DFT results

Within RPBE ΔSCF on r2SCAN+rVV10 geometries, a surface Al atom (bonded to 6 Ru and Al, and to O of the adsorbate; 0.1 Å above the adsorbate-free surface's top heavy atom) beside intact adsorbed Ti(OMe)4 on bare RuAl(110) (coverage 1.00 per nm²) (remark: its lab check passed, but had no case like this; its calibration, in a metal, may not carry over) is found to have an Al 2p3/2 core-level binding energy (CLBE, Fermi-level reference, aligned to one measured peak) of 72.26 eV.

Within r2SCAN ΔSCF on r2SCAN+rVV10 geometries, a surface W atom (bonded to 10 W, and to 2 C of the adsorbate; level with the adsorbate-free surface's top heavy atom) beside reacted W(CO)6 (split into C5O5W (on W) and CO (on W)) on pristine W(110) (coverage = 0.88/nm2) (remark: its lab check passed, but had no case like this; other products may be lower) is found to have a W 4f7/2 core-level binding energy (CLBE, Fermi-level reference, aligned to one measured peak) of 31.03 eV, a W 4f7/2 chemical shift referenced to the substrate's own W 4f7/2 line of -0.36 eV, a ΔBE_initial(W 4f7/2) vs. substrate peak of -0.27 eV and a W 4f7/2 final-state shift vs. the substrate line of -0.09 eV.

Within optB88-vdW//r2SCAN+rVV10, Mo(CO)6 adsorbed on a full inhibitor layer of bis(dimethylamino)dimethylsilane (bound by SiMe2(NMe2)2 + H* → SiC4H12N* + C2H7N; 1.8 per nm²), less one molecule per cell, on amorphous Al2O3 with 7.2 OH per nm² (1.11 nm² cell) (remark: not checked against measurements; one patch of a glass that a learned potential made; the slab has a lower form) is found to have a molecular E_ads, negative for exothermic adsorption of -0.93 eV.

The reaction Si-O + H2 → Si-H + H-O of one molecule with one Si-O bond in organosilicate glass (SiCOH) with one methyl group to each Si (modelled as Si22C22O33H66) (at one 1.64 Å bond picked for a low transition state, with the attacked Si bonded to 2 O and 2 C, and the leaving O to 2 Si at an angle of 137° to the bond) was studied in transition-state theory on r2SCAN+rVV10 (remark: not checked against measurements; the glass is a bond-switching model; may be several orders of magnitude too high; no tunnelling or back reaction), where its log₁₀ of the elementary-step rate constant in s⁻¹ once the molecule has reached the bond, at 25 °C equals -30.9 and its log10 of the number of reactions per bond per second at 25 °C when equilibrated with the gas at 1 bar equals -36.1.

Within ωB97M-V/SMD//B3LYP-D4, the H3PO4-assisted Si-N hydrolysis step in aqueous etching of SiCN (modeled by the Si(OH)3-NHCH3 cluster) (associative attack at 1 molar etchant, with 3 more water molecules included explicitly) (remark: this method missed its lab check) is found to have a ΔG of the reactant complex vs. separated reactants (25 °C) of -14.0 kJ mol⁻¹, an activation free energy from the separated reactants to the first transition state (Si–O bond formation) at 25 °C of 0.3 kJ mol⁻¹, a Gibbs energy change from the separated reactants to the first intermediate (adduct) at 25 °C of -13.4 kJ mol⁻¹, a ΔG(IM2) relative to isolated reactants (adduct, T = 25 °C) of -17.7 kJ mol⁻¹, a Gibbs energy ΔG of the Si–N bond-breaking transition state TS3 at 25 °C referenced to infinitely separated reactants of 0.5 kJ mol⁻¹ and a ΔG of the product complex vs. separated reactants (25 °C) of -82.5 kJ mol⁻¹.

Within rev-vdW-DF2, gaseous GaC5ClH12O, the monomer of Ga2(OtBu)2(Me)2Cl2 (from the crystal with space group P21/c, 2 formula units per primitive cell) is found to have a magnitude of the molecular dipole of 1.41 D.

Within r2SCAN meta-GGA, amorphous indium gallium zinc oxide (In:Ga:Zn = 2:1:3 in atomic ratio) with interstitial fluorine (fluoride site at q = -1, F–Ga bond lengths 1.89 and 2.12 Å, Fermi level at the CBM, referenced to ½F2) (remark: a learned potential made the glass; not checked against measurements; one site in one model) is found to have an energy of formation for charge state -1 of -3.01 eV.

Within detailed balance with unit sticking on optB88-vdW//rev-vdW-DF2, SiH3N(CH3)2 on Si-terminated RhSi(011) (MnP prototype, axes b < a < c) (remark: the same calculation in rev-vdW-DF2 missed its lab check on binding energies; some starts fell apart, so it may be short-lived) is found to have a common logarithm of the desorption rate coefficient k_des in s⁻¹ at 200 °C of 1.1, a common logarithm of the desorption rate coefficient k_des in s⁻¹ at 300 °C of 4.1 and a common logarithm of the desorption rate coefficient k_des in s⁻¹ at 400 °C of 6.2.